DFT results

| formula | symmetry | system | method | remark | conduction-band effective mass [m_0] |
|---|---|---|---|---|---|
| rhombohedral PbZnTe2 | R3m | (0001) plane strained biaxially by +1% | LDA | - | 0.27 |
| triclinic C4H6N4O3S2 | P-1 | pressure: 2 GPa | LDA | - | 2.66 |
| trigonal SnPt2S3Se3 | P3m1 | (0001) plane strained biaxially by -0.8% | EV93 | doubtful | 0.53 |
| rhombohedral RbOsF6 | R-3m | - | LAK | - | 5.21 |
| pyrite-type magnesium ditelluride | - | - | LDA | - | 0.39 |
| C8H18N2Te4 | C2/m | at 0.5 GPa | r2SCAN+D3(BJ) | - | 1.42 |
| monoclinic Mg4MnCd3S4Te4 | Cm | - | r2SCAN | - | 0.22 |
| monoclinic C6H6S6 | P2_1/c | - | r2SCAN+D3(BJ) | - | 1.49 |
| monoclinic PdTeBr | C2/m | - | MS2 | - | 0.33 |
| urea (CH4N2O) | P-421m | at 2 GPa | rVV10 | - | 0.73 |
| rhombohedral C4Cl3CoO4Ge | R3 | - | LDA+U | - | 3.55 |
| trigonal ordered Mg0.5Zn0.5PbTe2 | P3m1 | - | PBEsol | - | 0.33 |
| alpha-AgSbS2 | C2/c | +1.2% biaxial strain in the (100) plane | r2SCAN | - | 0.63 |
| orthorhombic CsAuHgSe2 | Cmme | - | r2SCAN | - | 0.31 |
| monoclinic ordered ZnSe0.25Te0.5S0.25 | Cm | +1.6% uniaxial deformation along [001], cell otherwise fixed | r2SCAN | - | 0.15 |
| orthorhombic magnesium gallium oxide | Pnma | +1.12% shear deformation between [100] and [010] | PBEsol | - | 0.26 |
| C18H8B2N4O4 | P-1 | - | EV93 | doubtful | 2.86 |
| monoclinic HgAlGaSe2Te2 | C2 | - | HSE06 | - | 0.17 |
| triclinic Sr2BiSbO2S3 | P-1 | ordered, space group P-1, 80% unlike pairs | PBEsol | doubtful: it relaxed to a cell whose proportions differ from the given one's by over 8% | 0.38 |
| monoclinic C5H5FBrN | P2_1/m | - | rVV10 | doubtful | 2.57 |
| monoclinic C4H10N4O2 | P2_1/c | +5.4% shear deformation between [010] and [001] | rVV10 | doubtful | 2.90 |
| YScCu2O4 | P-3m1 | -3.6% biaxial strain in the (0001) plane | mBJ | - | 1.19 |
| tetragonal carbon tet | I-42m | - | LDA+SOC | - | 2.11 |
| rhombohedral Zn2LaBiO6 | R-3 | +5.4% shear deformation between [11-20] and [1-100] | r2SCAN | - | 0.49 |
| monoclinic C6H4BrNO | P2_1/c | pressure: 2 GPa | rVV10 | doubtful | 3.71 |
| Y4Ag4Se3STe4 | Pm | +5.4% shear strain between [001] and [010] | r2SCAN+D3(BJ)-ATM | - | 0.56 |
| Al3B2P5 | I-4m2 | - | SCAN | - | 0.36 |
| rhombohedral KFeF6 | R-3 | - | WC | doubtful | 5.58 |
| ZnAl2ZrN4 | Pm | - | rev-vdW-DF2 | - | 0.36 |
| monoclinic C14H14Cl2N2O4Pt | C2/c | pressure: 4.5 GPa | rVV10 | - | 3.54 |
| C2H12B2N2 | P21/c | - | MVS | doubtful | 1.25 |
| C4H6I2N2Zn | Cmcm | at 4 GPa | HSE06+D3(BJ) | - | 1.43 |